Hf(OEt)4 adsorbed on α-cristobalite SiO2(101) with 4.9 single silanols per nm², undissociated, 0.61 molecules/nm² | r2SCAN+rVV10 (remark: at best metastable, as a reacted form is lower in r2SCAN+rVV10) | shortest bond from adsorbate Hf to surface O: 2.39 Å | shortest hydrogen bond (O-H···O, from the surface's H to the acceptor): 1.60 Å | largest change in Hf-O bond length on adsorption: 0.106 Å | largest change in C-O bond length on adsorption: 0.027 Å
InGaZnO4 (amorphous), 96 O atoms, quenched structure 4, no defects | LAK on r2SCAN geometries (remark: such values missed their lab check; a learned potential made the glass) | mean size of the quadrupole coupling C_Q of ¹⁷O (over all): 3.41 MHz | mean size of the quadrupole coupling C_Q of ¹⁷O (over the 54 bonded to 3 metals): 4.28 MHz | mean size of the quadrupole coupling C_Q of ¹⁷O (over the 42 bonded to 4 metals): 2.28 MHz
m-hafnium oxide, Ti dopant on a Hf site (Ti(Hf)), most stable geometry for each charge state | DD-r2SCAN (remark: not checked against measurements) | relaxation volume (charge 0): -5.1 Å³ | slope of the formation energy with tensile biaxial strain in the (001) plane (charge 0): 116 meV/% | slope of the formation energy with tensile strain under uniaxial stress along [100] (charge 0): 32 meV/%
the reaction SiHBr2* → SiHBr* + Br* on Si-terminated TaSi2(10-12) | harmonic transition-state theory on optB88-vdW//rev-vdW-DF2 (remark: the same calculation in rev-vdW-DF2 missed its lab check on barriers; no saddle was found on the path) | log10 of the forward rate constant in s⁻¹ (200 °C): 11.6 | log10 of the forward rate constant in s⁻¹ (300 °C): 12.0 | log10 of the forward rate constant in s⁻¹ (400 °C): 12.3